K3CuC4N4 in R3c / PBEsol / unit cell dimension a 9.670 Å / c-axis length 16.88 Å
ZrSn3S8 in P3m1, No. 156, Pb at the Sn position (site 3 of 3), Pb doping level: 16.7% / HSE06+D3 / unit cell dimension a 3.667 Å / c-axis length 24.37 Å / average distance from the impurity site to the 6 nearest atoms 2.624 Å / volume change per atom 0.752 %
VPt2Se6 in P-31m, No. 162 / rVV10 / unit cell dimension a 6.484 Å / c-axis length 5.402 Å
ordered Ba0.8Sr0.2Au in P4/mmm, No. 123, Cd at the Au position (site 1 of 3), Cd doping level: 20% / r2SCAN / unit cell dimension a 3.987 Å / c-axis length 20.11 Å / average distance from the impurity site to the 8 nearest atoms 3.629 Å / volume change per atom 3.434 %
GaS in R-3m, No. 166, Pd at the S position, 1 of 14 replaced / HSE06+D3 / unit cell dimension a 3.576 Å / c-axis length 23.02 Å / average distance from the impurity site to the 3 nearest atoms 2.450 Å / volume change per atom -3.409 %
NiS in P42/mmc, No. 131 / r2SCAN / unit cell dimension a 3.290 Å / c-axis length 5.765 Å / ρ 4.830 g/cc / mean nearest-neighbour (NN) spacing 2.187 Å / avg. distance from Ni to its 4 NNs 2.187 Å; vs measured: NiS (millerite, R3m): density = 5.374 g/cm³ (at STP)
wolframite-type ScTaO4 in P2/c, No. 13, Lu at the Ta position, Lu doping level: 25% / r2SCAN / unit cell dimension a 4.812 Å / lattice constant b 5.769 Å / c-axis length 5.218 Å / average distance from the impurity site to the 6 nearest atoms 2.175 Å / volume change per atom 3.679 %
Nb2SSe3 in P-6m2, Ta substituting for Nb (site 1 of 3), 1 in 12 / r²SCAN+D3(BJ) / unit cell dimension a 3.423 Å / c-axis length 25.49 Å / average distance from the impurity site to the 6 nearest atoms 2.483 Å / volume change per atom -0.016 %
Ti3NiGe2Si2 in Pm, V substituting for Ti (6-fold site), 1 in 12 / r2SCAN / unit cell dimension a 4.910 Å / lattice constant b 3.613 Å / c-axis length 6.797 Å / average distance from the impurity site to the 6 nearest atoms 2.498 Å / volume change per atom -0.983 %
Co7Ag in P1, No. 1, Cd at the Ag position, 1 of 4 replaced / PBEsol / unit cell dimension a 2.527 Å / lattice constant b 4.369 Å / c-axis length 8.525 Å / average distance from the impurity site to the 12 nearest atoms 2.577 Å / volume change per atom 0.455 %
Pd2MnTe4 in I41/amd / PBEsol / unit cell dimension a 7.837 Å / c-axis length 11.06 Å
SbVO4 in Cmc21, No. 36 / r2SCAN / unit cell dimension a 3.778 Å / lattice constant b 14.09 Å / c-axis length 5.775 Å / ρ 5.116 g/cc / mean nearest-neighbour (NN) spacing 1.840 Å / avg. distance from V to its 2 NNs 1.685 Å; vs measured: SbVO4 (P42/mnm): density = 5980 kg/m³
stannite-type Cu2HgSnSe4, Si at the Sn position, 1 of 5 replaced / r2SCAN / unit cell dimension a 5.841 Å / c-axis length 11.37 Å / average distance from the impurity site to the 4 nearest atoms 2.326 Å / volume change per atom -1.766 %
Sc5MoN6 in C2/m, No. 12, O at the N position (site 2 of 2), 1 of 18 replaced / r2SCAN / unit cell dimension a 5.441 Å / lattice constant b 9.422 Å / c-axis length 5.446 Å / average distance from the impurity site to the 6 nearest atoms 2.273 Å / volume change per atom 0.041 %
Au3Sb2 in R-3m, No. 166, Ga at the Sb position, 1 of 14 replaced / r2SCAN / unit cell dimension a 4.001 Å / c-axis length 24.03 Å / average distance from the impurity site to the 6 nearest atoms 2.701 Å / volume change per atom -1.048 %
Rb2Ag2ZrS2Se2 in C2, No. 5, La at the Zr position, 1 of 4 replaced / r2SCAN / unit cell dimension a 6.217 Å / lattice constant b 13.79 Å / c-axis length 6.221 Å / average distance from the impurity site to the 4 nearest atoms 2.767 Å / volume change per atom 1.750 %